First-principles data

solid Nb(NMe2)4Cl, molecular crystal, space group P21/c, Z = 4 in the primitive cell, hypothetical structure based on the Ta analogue / PBE0-D4//rev-vdW-DF2 (remark: the same calculation in rev-vdW-DF2 missed its lab check on differences between like compounds) / static energy of sublimation ΔE_sub, phonons and molecular vibrations excluded 87.7 kJ mol⁻¹ / Δ_subH at 298 K (approximated by static Δ_subE − 2RT) 82.8 kJ mol⁻¹ / D4 vdW part of the vibrationless sublimation energy 89.0 kJ mol⁻¹
hydroxylated α-Al2O3(0001), with 15.3 bridging OH per nm², Hf atom (in C3H8HfN; bonded to N, and to 3 O of the surface) of the adsorbed product of the step O-H* + (O)2Hf(NEtMe)2* → (O)3Hf(NEtMe)* + HNEtMe (earlier: Hf(NEtMe)4 binds at O-H and loses NEtMe as HNEtMe, then the grafted group loses NEtMe as HNEtMe to another O-H), coverage 0.73 per nm² / r2SCAN+rVV10 (remark: the product may have lower forms) / bond distance R(Hf–N) 2.06 angstrom / d_min(Hf_ads–O_surf) 1.92 angstrom / Hf-O bond length to surface (max) 1.93 angstrom / height relative to the topmost heavy atom of the surface before adsorption 0.8 angstrom